Computed values

Formula & Symmetry & System & Method & Result \\
\hline
CuF$_{6}$Pt & P$\bar{3}$1c & neutral copper self-interstitial, periodic cell with 48 atoms & r2SCAN & maximum displacement of a host atom from its unrelaxed position 0.227 Å \\
wurtzite MgSe & - & iridium-for-magnesium substitution, 6.25% Ir doping & LDA & cell spin magnetic moment 3 μB; maximum spin magnetic moment on a single atom 1.782 μB \\